Computed values

| Crystal | Space group | System | Functional | Remark | Result | observed |
|---|---|---|---|---|---|---|
| Ti4MnAu3 | P4/mmm | - | r2SCAN | - | mean density of states in a window of roughly ±0.4 eV centred on E_F 0.724 states/eV per atom; DOS spin polarization near E_F 12.25 % | - |
| Fe5Ga3 | Cmmm | - | LDA | - | mean density of states in a window of roughly ±0.4 eV centred on E_F 0.947 states/eV per atom; DOS spin polarization near E_F -58.60 %; largest local magnetic moment (spin contribution) 1.931 μ_B | - |
| BaSrZnP2 | Cmc21 | (100) surface, 4.2 Å film | PET-MAD-S 1.6 (machine-learned potential) | - | surface energy σ 0.70 J/m2 | - |
| MgHfPtZn | F-43m | neutral N interstitial, supercell of 32 atoms | LDA | - | mean density of states in a window of roughly ±0.4 eV centred on E_F 0.360 states/eV per atom | - |
| B20 cobalt monosilicide | P213 | substitutional Ag on the Si site, 1 out of 16 | r2SCAN | - | ΔE_sub 3.13 eV | - |
| BeB2C2 | Pmmn | - | r2SCAN | - | a-axis lattice constant 5.415 Å; b lattice parameter 6.134 Å; unit-cell edge length c 4.683 Å | - |
| Ti3Mn8Al | P3m1 | substitutional Hf on the Ti site (next to 3 Al, 12 Mn and 1 Ti), 1 out of 9 | r2SCAN | - | mean density of states in a window of roughly ±0.4 eV centred on E_F 1.056 states/eV per atom | - |
| Li7AuN2 | Cmmm | neutral N vacancy, pure-element reservoirs, 40-atom supercell | PBEsol | doubtful | formation energy E_f 1.27 eV | - |
| Ta2W3 | P4/mmm | - | PBEsol | - | elastic stiffness constant C33 450.0 GPa; elastic stiffness constant C44 101.3 GPa; ν_VRH 0.328; polycrystalline longitudinal sound velocity 4.751 km s⁻¹; isotropic aggregate V_S 2.402 km s⁻¹; θ_D from the mean sound velocity 315.9 K | Ta0.40W0.60 (alloy, A2 (bcc), Im-3m): Debye temperature 317 K (calorimetric, low-temperature limit) |
| La2Ni2Ga | Cmmm | neutral Ni-on-Ga antisite, 30-atom cell | HSE06 | - | mean density of states in a window of roughly ±0.4 eV centred on E_F 0.558 states/eV per atom | - |
| RuRh4Pt7 | P-3m1 | - | PBEsol | - | E_f 0.01 eV/atom | - |
| TlAlMo2O8 | P-3m1 | neutral O vacancy (2-fold site), 36-atom cell | GW (G₀W₀@r2SCAN) | doubtful | calculated largest E_g near the Fermi energy 3.634 eV | - |
| Ta23TiAl6C18 | P31m | - | vdW-DF-C09 | - | mean density of states in a window of roughly ±0.4 eV centred on E_F 0.295 states/eV per atom | - |
| Ga6NP5 | P3m1 | neutral P vacancy (site 3 of 5), pure-element reservoirs, 48-atom supercell | PET-OMat-S (machine-learned potential) | - | formation energy E_f 2.67 eV | - |
| CaAg2In | Fm-3m | (110) surface, 4.9 Å film | PBEsol | doubtful | work function 3.19 eV | - |
| ScHfZnIn(1 1 0) surface | P4mm | 8.9 Å thick | vdW-DF3-opt1 | - | work function 3.90 eV | - |
| diamond cubic Si | Fd-3m | (311) surface, 16.4 Å film, hydrogen-capped | N12 | - | surface formation energy with respect to the bulk and H2 molecules 0.508 J/m2 | - |
| stannite-type Cu2HgGeS4(1 0 0) surface | - | 5.5 Å thick | HSE12 | - | EA 4.53 eV | - |
| AcScTeO6 | P312 | neutral Li interstitial, pure-element reservoirs, 27-atom supercell | r2SCAN | - | formation energy E_f -0.54 eV | - |
| YFe2GeP | I4mm | (100) surface, 5.8 Å film | HSE06 | - | calculated VBM–CBM gap 0.00 eV | - |
| SrPo (strontium polonide) | Fm-3m | (0 0 1)-oriented surface, 16.9 Å thick | HSE06 | - | EA 2.39 eV | - |
| NbRh | Pmma | substitutional Au on the Rh site (site 1 of 2), 1 out of 12 | MS0 | doubtful: it includes the strain energy of another functional's geometry | ΔE_sub 0.35 eV | - |
| CoPt5(1 0 0) surface | Cmmm | 7.7 Å thick | PBEsol+DMFT | - | largest paramagnetic-state d-shell local moment at long times 1.922 μ_B; maximum short-time (τ = 0) d-shell moment 2.036 μ_B | - |
| Pd4Cu3Ga2 | - | (10-10) film, approximately 7 Å thick, indexed in the ordered unit cell, with Mn on the outermost Cu sites | PBEsol | - | avg. NN distance r_NN 2.520 Å; z_max − z_min of the atomic positions 5.883 Å; minimum distance d_min from a substitution site to any atom in the rest of the slab 2.509 Å | - |